rev-vdW-DF2 run on atomic I adsorbed on Ni-terminated δ-Ni2Si(100) (axes b < a < c) finished: shortest bond from adsorbate I to surface Ni = 2.56 Å